Computed values

fluorine-passivated α-Al2O3(0001) with 10.2 fluorine atoms per nm², reaction Al(NMe2)3* → Al vacancy + Al(NMe2)3(g) at a top Al atom (originally bonded to 3 F and 3 O), in a rebuilt form of the surface, 1.37 nm² cell by RPBE//r2SCAN+rVV10 (remark: not checked against measurements; a state may be metastable; the starting site has a lower form; the surface has many rebuilt forms, and lower ones may exist) => energy cost of releasing the etch product from the surface into the gas phase 2.59 eV
LaF3(0001), reaction La(PMe3)* + 3 F* → La vacancy + LaF3(PMe3)(g) at a top La atom (originally bonded to 9 F), 1.33 nm² cell by RPBE//r2SCAN+rVV10 (remark: not checked against measurements) => energy cost of releasing the etch product from the surface into the gas phase 2.53 eV
AlOF in amorphous form, reaction Al(OCH3)2* + F* → Al vacancy + AlF(OCH3)2(g) at a top Al atom (originally bonded to 4 F and 2 O), in a rebuilt form of the surface, 1.39 nm² cell by ωB97M-V//r2SCAN+rVV10 (remark: not checked against measurements; one site of one small amorphous model) => energy cost of releasing the etch product from the surface into the gas phase 6.28 eV
α-AlF3(01-12) with one added AlF3 unit, reaction Al(C2H5)3* → Al(C2H5)3(g) at the added Al atom (originally bonded to 5 F), 1.92 nm² cell by r2SCAN+rVV10 (remark: not checked against measurements; a state may be metastable) => energy cost of releasing the etch product from the surface into the gas phase 2.32 eV
HfF4(100) with one added HfF4 unit, reaction Hf(TMEDA)* + 4 F* → HfF4(TMEDA)(g) (TMEDA = tetramethylethylenediamine) at the added Hf atom (originally bonded to 6 F), 1.52 nm² cell by ωB97M-V//r2SCAN+rVV10 (remark: not checked against measurements) => energy cost of releasing the etch product from the surface into the gas phase 3.01 eV
InF3 surface with (01-12) orientation, reaction InBr* + 2 F* → In vacancy + InF2Br(g) at a top In atom (originally bonded to 6 F), 1.17 nm² cell by ωB97M-V//r2SCAN+rVV10 (remark: not checked against measurements) => energy cost of releasing the etch product from the surface into the gas phase 4.49 eV
chlorinated m-HfO2(-111) with 9.2 Cl/nm², reaction Hf(acac)4* → Hf vacancy + Hf(acac)4(g) at a top Hf atom (originally bonded to 4 O and 3 Cl), 1.31 nm² cell by HSE06-D3(BJ)//r2SCAN+rVV10 (remark: not checked against measurements; a state may be metastable; crowded by its periodic images; includes the strain of a crowded layer; may include a rearrangement of the surface) => energy cost of releasing the etch product from the surface into the gas phase 2.20 eV
(111) surface of iridium with one adatom, reaction Ir(hfac)3* → Ir(hfac)3(g) at the added Ir atom (originally bonded to 3 Ir), 1.59 nm² cell by rev-vdW-DF2//r2SCAN+rVV10 (remark: not checked against measurements) => energy cost of releasing the etch product from the surface into the gas phase 2.58 eV
MgF2 surface with (110) orientation, reaction MgH* + F* → Mg vacancy + MgHF(g) at a top Mg atom (originally bonded to 5 F), 1.58 nm² cell by RPBE//r2SCAN+rVV10 (remark: not checked against measurements; a state may be metastable) => energy cost of releasing the etch product from the surface into the gas phase 3.74 eV
fluorinated bixbyite In2O3(111), with 3.4 F per nm², reaction In(CH3)3* → In vacancy + In(CH3)3(g) at a top In atom (originally bonded to 3 O and 3 F), 1.78 nm² cell by r2SCAN+rVV10 (remark: not checked against measurements; a state may be metastable) => energy cost of releasing the etch product from the surface into the gas phase 1.52 eV
CuCl2 surface with (001) orientation, reaction Cu(CH3)* + Cl* → Cu vacancy + CuCl(CH3)(g) at a top Cu atom (originally bonded to 4 Cl), 1.67 nm² cell by r2SCAN+rVV10 (remark: not checked against measurements; a lower magnetic state may exist; a state may be metastable; an electron also moves, which the equation doesn't show; its electronic state is in doubt) => energy cost of releasing the etch product from the surface into the gas phase 3.29 eV
bare beta-Ga2O3(010), reaction GaCl3(PMe3)* + 3 H* (on O) → Ga vacancy holding 3 H + GaCl3(PMe3)(g) at a top Ga atom (originally bonded to 3 O), 1.37 nm² cell by HSE06-D3(BJ)//r2SCAN+rVV10 (remark: not checked against measurements; a state may be metastable; the surface is metastable, as it has a lower form) => energy cost of releasing the etch product from the surface into the gas phase 3.24 eV
bare wurtzite ZnO(10-10), reaction Zn(SCH3)2* + 2 H* (on O) → Zn vacancy holding 2 H + Zn(SCH3)2(g) at a top Zn atom (originally bonded to 3 O), 1.34 nm² cell by rev-vdW-DF2//r2SCAN+rVV10 (remark: not checked against measurements; a state may be metastable) => energy cost of releasing the etch product from the surface into the gas phase 3.14 eV
(111) surface of copper with one adatom, reaction Cu(CH3COO)2* → Cu(CH3COO)2(g) at the added Cu atom (originally bonded to 3 Cu), 1.37 nm² cell by RPBE//r2SCAN+rVV10 (remark: not checked against measurements) => energy cost of releasing the etch product from the surface into the gas phase 0.57 eV
LiF surface with (100) orientation, reaction Li* + F* → Li vacancy + LiF(g) at a top Li atom (originally bonded to 5 F), 1.18 nm² cell by ωB97M-V//r2SCAN+rVV10 (remark: not checked against measurements) => energy cost of releasing the etch product from the surface into the gas phase 4.07 eV
β-ZrF4(100), reaction Zr(hfac)2* + 2 F* → Zr vacancy + ZrF2(hfac)2(g) at a top Zr atom (originally bonded to 6 F), 1.54 nm² cell by rev-vdW-DF2//r2SCAN+rVV10 (remark: not checked against measurements; crowded by its periodic images) => energy cost of releasing the etch product from the surface into the gas phase 2.39 eV
fivefold site on the (100) surface of ScF3, reaction Sc(PMe3)2* + 3 F* → Sc vacancy + ScF3(PMe3)2(g) at a top Sc atom (originally bonded to 5 F), 1.62 nm² cell by ωB97M-V//r2SCAN+rVV10 (remark: not checked against measurements; a state may be metastable; includes a rearrangement of the surface; the vacancy's form may be peculiar to r2SCAN+rVV10) => energy cost of releasing the etch product from the surface into the gas phase 4.25 eV
bare MgO(100) surface, reaction Mg(CH3COO)2* + 2 H* (on O) → Mg vacancy holding 2 H + Mg(CH3COO)2(g) at a top Mg atom (originally bonded to 5 O), 1.41 nm² cell by HSE06-D3(BJ)//r2SCAN+rVV10 (remark: not checked against measurements; a state may be metastable) => energy cost of releasing the etch product from the surface into the gas phase 3.43 eV
MgCl2 surface with (10-14) orientation, reaction Mg(C2H5)2* → Mg vacancy + Mg(C2H5)2(g) at a top Mg atom (originally bonded to 5 Cl), 1.56 nm² cell by HSE06-D3(BJ)//r2SCAN+rVV10 (remark: not checked against measurements) => energy cost of releasing the etch product from the surface into the gas phase 2.56 eV
F-covered monoclinic ZrO2(-111), 18.0 F atoms/nm², reaction ZrBr4* → Zr vacancy + ZrBr4(g) at a top Zr atom (originally bonded to already come out onto the surface, 6.4 Å from its site, and has 6 F), in a rebuilt form of the surface, 1.33 nm² cell by r2SCAN+rVV10 (remark: not checked against measurements; a state may be metastable; includes a rearrangement of the surface; the surface has many rebuilt forms, and lower ones may exist; the surface is metastable, as it has a lower form) => energy cost of releasing the etch product from the surface into the gas phase 2.08 eV
Ag(111) with an adatom, reaction AgI(PMe3)* → AgI(PMe3)(g) at the added Ag atom (originally bonded to 3 Ag), 1.80 nm² cell by r2SCAN+rVV10 (remark: not checked against measurements) => energy cost of releasing the etch product from the surface into the gas phase 2.12 eV
ZrF4 in amorphous form, reaction ZrCl2* + 2 F* → Zr vacancy + ZrF2Cl2(g) at a top Zr atom (originally bonded to 6 F), 1.39 nm² cell by rev-vdW-DF2//r2SCAN+rVV10 (remark: not checked against measurements; a state may be metastable; one site of one small amorphous model) => energy cost of releasing the etch product from the surface into the gas phase 2.00 eV
SnF4 surface with (001) orientation, reaction Sn(SCH3)3* + F* → Sn vacancy + SnF(SCH3)3(g) at a top Sn atom (originally bonded to 6 F), 1.65 nm² cell by ωB97M-V//r2SCAN+rVV10 (remark: not checked against measurements; a state may be metastable) => energy cost of releasing the etch product from the surface into the gas phase 3.54 eV
GaF3(01-12) plus one GaF3 unit, reaction GaCl2* + F* → GaFCl2(g) at the added Ga atom (originally bonded to 6 F), 2.01 nm² cell by RPBE//r2SCAN+rVV10 (remark: not checked against measurements) => energy cost of releasing the etch product from the surface into the gas phase 0.59 eV
NiCl2 surface with (10-14) orientation, reaction Ni* + 2 Cl* → Ni vacancy + NiCl2(g) at a top Ni atom (originally bonded to 5 Cl), 1.44 nm² cell by rev-vdW-DF2//r2SCAN+rVV10 (remark: not checked against measurements) => energy cost of releasing the etch product from the surface into the gas phase 2.75 eV
ZnF2 surface with (110) orientation, reaction Zn(py)* + 2 F* → Zn vacancy + ZnF2(py)(g) (py = pyridine) at a top Zn atom (originally bonded to 5 F), 1.65 nm² cell by r2SCAN+rVV10 (remark: not checked against measurements) => energy cost of releasing the etch product from the surface into the gas phase 4.58 eV
CaF2(111), reaction Ca(CH3)2* → Ca vacancy + Ca(CH3)2(g) at a top Ca atom (originally bonded to 7 F), 1.52 nm² cell by rev-vdW-DF2//r2SCAN+rVV10 (remark: not checked against measurements) => energy cost of releasing the etch product from the surface into the gas phase 5.09 eV
MnCl2 surface with (10-14) orientation, reaction Mn(acac)2* → Mn vacancy + Mn(acac)2(g) at a top Mn atom (originally bonded to 5 Cl), 1.58 nm² cell by r2SCAN+rVV10 (remark: not checked against measurements) => energy cost of releasing the etch product from the surface into the gas phase 2.40 eV